Formula  System  Functional  Remark  Equilibrium trap charge state with the Fermi level at E_v of Al0.25Ga0.75N [e]  Favored charge state under n-type-limit conditions, E_F = E_C of Al0.25Ga0.75N [e]
an N dangling bond (backed by two Si and one Ga) with added H near the interface of Si3N4 on the polar faces of Al0.25Ga0.75N  1.1 Å into the amorphous Si3N4 from interface 1, the metal face, (0001), of Al0.25Ga0.75N against Si3N4  r2SCAN  one site in one model; shallow levels aren't counted; a lower structure may be missing; the carrier is trapped on other atoms nearby  1  0.00
near-interface H interstitial at Al2O3 on Al0.25Ga0.75N(0001)  4.6 Å into the amorphous Al2O3 from interface 2, the N face, (000-1), of Al0.25Ga0.75N against Al2O3, bonded to 1 O at charge +1, bonded to 2 Al at charge -1  HSE06  one site in one model; shallow levels aren't counted; its depth differs with its charge  1  -1